Calculated properties

At the r2SCAN level, CdHe<sub>2</sub>TiF<sub>6</sub> in No. 225 (remark: without LO-TO splitting) shows an ω<sub>max</sub>(Γ) of 664 cm-1.

According to PBEsol, HfTi2Ga in P4/mmm has a ΔH<sub>f</sub> of -0.31 eV atom⁻¹.

According to LDA, Ba<sub>3</sub>MgZn<sub>2</sub>Cu<sub>6</sub> in No. 12 has a V/N of 21.1 Å^3/atom.

At the r2SCAN level, magnesium selenide in No. 136 (remark: without LO-TO splitting) shows an ω<sub>max</sub>(Γ) of 316 cm-1.

At the PET-MAD-S 1.6 (machine-learned potential) level, La<sub>4</sub>N<sub>2</sub>S<sub>3</sub> in No. 15 (under uniaxial strain of -1.5% in the [010] direction) shows an elastic strain energy of 1.733 meV per atom and a uniaxial stress (+ tensile, − compressive) of -1.565 GPa.

At the PBEsol level, NiMn in No. 166 shows a lowest zone-center optical phonon frequency (negative if imaginary) of 116.8 cm-1.

At the r2SCAN level, ordered Si<sub>0.125</sub>Ge<sub>0.875</sub>O<sub>2</sub> in No. 1 shows a Γ-point frequency of the computational cell's topmost phonon branch of 1104 cm-1 and a ΔE<sub>mix</sub> vs. C2/c SiO<sub>2</sub> and C2/c GeO<sub>2</sub> of 3.342 meV per atom.

According to LDA, SnPb2O4 in P1 (+4.5% biaxial strain in the (001) plane, other dimensions held) has a calculated band-gap energy of 1.75 eV.

According to HSE06+D3, BI3 in P63/m (at 6 GPa) has a lowest zone-center optical phonon frequency (negative if imaginary) of 49.04 cm-1.

At the PBEsol level, ordered Ta<sub>0.25</sub>Nb<sub>0.75</sub>As in No. 5 shows a V/N of 17.1 Å^3/atom.

At the r2SCAN level, Pb2SeTe in P4/nmm (+2.4% biaxial strain in the (001) plane, other dimensions held) (remark: without LO-TO splitting) shows an ω<sub>max</sub>(Γ) of 124 cm-1.

According to PBEsol, TiCoZn in No. 63 (at the lattice parameters of ZrCoZn) has a density of states N(E) averaged over approximately E<sub>F</sub> ± 0.2 eV of 0.586 states/eV per atom.